Computed values

- CoSb₂O₄ [P4₂/mbc]: r2SCAN meta-GGA (remark: the magnetic order is undecided) magnetic moment per atom 0.43 μB/atom
- CdGa4Sb4Se [R3m]: HSE06 hybrid DFT calculated smallest direct gap 0.71 eV, calculated Eg (with SOC) 0.47 eV
- Pd₂Cu₅Ga [Pbam]: r2SCAN meta-GGA density 9.84 g/cm^3, formation energy ΔEcp relative to the most competing phases 23 meV per atom, atomization energy per atom 4.04 eV/atom, density of states at the Fermi energy 0.21 per eV per atom
- Sc₂GeTe₄ [R3̄m]: r2SCAN with the gap of HSE06, with independent particles film k at 193 nm 1.61, index of refraction of the film at 193 nm 0.90
- Ta3Mo [Fm-3m]: the Boltzmann equation for a metal (on r2SCAN's electron-phonon coupling, with PBEsol's spin-orbit correction) electron mean free path λ at 300 K (r2SCAN, with any SOC correction) 4.8 nm, intrinsic (phonon-limited) resistivity ρ at 300 K 11.76 μΩ·cm, ρ(300 K) for 8 nm × 8 nm wire (r2SCAN, SOC-corrected where applicable) 18.0 μΩ·cm, electron Drude lifetime τD at T = 300 K from r2SCAN, with spin–orbit correction if any 6.3 fs, resistivity along the most resistive direction divided by that along the least resistive (r²SCAN, any spin-orbit correction included) 1.00, phonon-limited resistivity at 300 K along the most conductive direction (r2SCAN, with any spin-orbit correction) 11.76 μΩ·cm
- LuBi2O4Br [P4/mmm]: r2SCAN+rVV10 magnetic moment per atom 0.00 μB/atom
- Li₅InS₄ [Pmmn]: AMSET without the carriers' screening of phonons (r2SCAN's bands fitted to HSE06's, with spin-orbit coupling) fraction of electron scattering due to polar phonons in the pure crystal at 600 K 100 %, n-type power factor anisotropy at 600 K (AMSET, best-axis peak over worst-axis value at the same doping) 2.0, n-type PF_max at 600 K (AMSET, best axis) 2.1 μW/(cm K²), n-type electrical conductivity from AMSET at a carrier density of 10¹⁹ cm⁻³ and T = 600 K 19 S/cm, μn from AMSET at 600 K and 10¹⁹ electrons/cm³ 12 cm² V⁻¹ s⁻¹
- ilmenite NaBiO3 [R-3]: HSE06 with spin-orbit coupling DOS effective mass of electrons in the n region 0.42 mₑ, calculated excess of the smallest direct bandgap over the fundamental bandgap 0.10 eV
- chalcopyrite AgGaSe2 [I-42d]: r2SCAN with the gap of HSE06, with independent particles n_max at 1310 nm 2.75
- HfZr3C4 [Pm-3m]: G0W0 from r2SCAN excited-electron lifetime at 2 eV from one-shot GW 17.9 fs, G₀W₀ IMFP for 2 eV electrons 17.0 nm, G₀W₀ IMFP for 5 eV electrons 2.3 nm, hot-hole lifetime at 2 eV (G0W0) 14.2 fs, hole λ_inel (2 eV, G₀W₀) 6.8 nm
- YIn₇ [Fm3̄m]: r2SCAN meta-GGA heat of formation -0.22 eV/atom
- Nb₃P₂ [Pnma]: G0W0 from r2SCAN excited-electron lifetime at 2 eV from one-shot GW 6.6 fs, G₀W₀ IMFP for 2 eV electrons 1.7 nm, G₀W₀ IMFP for 5 eV electrons 0.5 nm, hot-hole lifetime at 2 eV (G0W0) 7.5 fs, hole λ_inel (2 eV, G₀W₀) 1.2 nm